r²SCAN run on orthorhombic tantalum monophosphide (space group Cmcm) finished: density of states within about 0.2 eV of the Fermi level = 0.390 states/eV per atom, mean Fermi velocity = 5.602 10⁵ m/s
HSE12 run on trigonal K2BaMnV2O8 (space group P-3m1), biaxial ε_∥ = +2%, (11-20) plane finished: largest spin moment on one atom = 4.584 μB
r²SCAN run on hexagonal Ti4AuAsO2 (space group P-6m2) finished: density = 7.724 g/cm³, mean distance to the nearest neighbour = 2.264 Å, lattice constant a = 3.191 Å, lattice constant c = 12.07 Å, mean distance from the O site to its 6 nearest neighbours = 2.131 Å
PBEsol run on vacancy-ordered double perovskite rubidium hexachlorotellurate(IV) (space group Fm-3m) finished: mean electronic relative permittivity = 3.433, long-wavelength refractive index (mean over directions) = 1.853, birefringence (extraordinary less ordinary index) = 0.000; vs measured: refractive index = 1.867 (K2PtCl6 type, at 589 nm)
PET-OMat-S (machine-learned potential) run on tetragonal Pd2Ni2Al (space group I4/mmm) (remark: without LO-TO splitting) finished: highest zone-center phonon = 293 cm⁻¹
r²SCAN run on rhombohedral ZrTaCr2C4 (space group R-3m) finished: density of states within about 0.2 eV of the Fermi level = 0.336 states/eV per atom, spin polarisation near the Fermi level = 53.66 %, largest spin moment on one atom = 2.404 μB
SevenNet-0 (machine-learned potential) run on monoclinic Mo2Ru7Co3 (space group Pm) finished: volume = 13.5 Å³ per atom
PBEsol run on tetragonal SrCaHf2O6 (space group P4/mmm), keeping the SrPbHf2O6 lattice finished: electron effective mass = 0.49 electron masses
PBEsol run on BaAg4Sn (space group F-43m) finished: formation energy = -0.22 eV per atom
r²SCAN run on TiSSe, 2D slab finished: work function = 5.53 eV
SCAN run on chalcopyrite AgGaS2 (space group I-42d) finished: computed smallest direct gap = 1.401 eV; vs measured: band gap = 2.75 eV (chalcopyrite)
MACE-MPA-0+D3(BJ) (machine-learned potential) run on FeGaI6 (space group Cm), at 2 GPa finished: volume = 34.7 Å³ per atom
LDA (VWN) run on orthorhombic Pt2NiZn (space group Pmmm), spin polarisation off finished: density of states within about 0.4 eV of the Fermi level = 1.321 states/eV per atom
MACE-MPA-0 (machine-learned potential) run on trigonal YLuIn2O6 (space group P-3m1) finished: elastic constant C44 = 70.08 GPa, Poisson's ratio (Hill average) = 0.329, longitudinal speed of sound in a polycrystal = 5.885 km/s, transverse speed of sound in a polycrystal = 2.974 km/s, elastic Debye temperature = 409.1 K
PBEsol run on tetragonal Ni5Co2Sn (space group I4/mmm) (remark: without LO-TO splitting) finished: highest zone-center phonon = 281 cm⁻¹
PET-OMat-S (machine-learned potential) run on cubic SrAu4Sn (space group F-43m) finished: shear modulus (Hill average) = 14.06 GPa, Young's modulus (Hill average) = 39.77 GPa, elastic constant C11 = 90.03 GPa, elastic constant C12 = 70.44 GPa, elastic constant C44 = 17.92 GPa, Poisson's ratio (Hill average) = 0.414